DFT results

- SnCo3Ge2 (P6/mmm): r2SCAN+rVV10 density of states within about 0.4 eV of the Fermi level 0.426 states/eV per atom
- Ni2PTe2 (P63/mmc), sheet, 1 layer: r2SCAN+rVV10 formation energy -0.2 eV/atom
- Pt<sub>2</sub>Cu<sub>5</sub>Ge (Pbam), (100) surface, 10.5 Å film: HSEsol work function 4.7 eV
- RbNiC2N2Cl (I4/mmm), neutral Cl-on-N antisite, 28-atom cell: DD-PBE0 net spin moment of the cell 4 μB, largest spin moment on one atom 1.666 μB
- In<sub>4</sub>Ga<sub>3</sub>AlSb<sub>8</sub> (Pm), mercury substitutional on gallium (site 1 of 3), 1 in 6: PBEsol substitution energy 0.6 eV
- Pt6Ni5P (Immm), Pd substituting for Ni (site 3 of 3), 6.67% Pd: r2SCAN density of states within about 0.4 eV of the Fermi level 0.872 states/eV per atom, spin polarisation near the Fermi level -57.49 %, net spin moment of the cell 16.11 μB, largest spin moment on one atom 1.089 μB
- CoNiAuCuN (Pmmm): r2SCAN density 11.40 g/cm³, mean distance to the nearest neighbour 2.064 Å, mean distance from Ni to its 2 nearest neighbours 1.913 Å, mean distance from Co to its 2 nearest neighbours 1.868 Å
- Sr<sub>2</sub>Ru<sub>2</sub>As<sub>2</sub>N (C2/m), antimony substitutional on arsenic, 1 in 8: LDA density of states within about 0.4 eV of the Fermi level 0.512 states/eV per atom
- NbPd<sub>9</sub>Ag<sub>2</sub> (P4/mmm), cadmium substitutional on silver, 1 in 4: SOGGA substitution energy -0.9 eV
- Cd<sub>6</sub>SSe<sub>2</sub>Te<sub>3</sub> (P-4m2), neutral sulfur self-interstitial, 24-atom cell, from the pure elements: r2SCAN formation energy 1.1 eV
- 2H-MoTe2 (P63/mmc), Lu substituting for Mo, 1 in 8: r2SCAN+SOC (remark: doubtful: it includes the strain energy of another functional's geometry) substitution energy -0.4 eV
- Zr6PtGe2 (P31m), neutral Zr vacancy (4-fold site), 27-atom cell, from the pure elements: r2SCAN+SOC (remark: doubtful: it includes the strain energy of another functional's geometry) formation energy 2.5 eV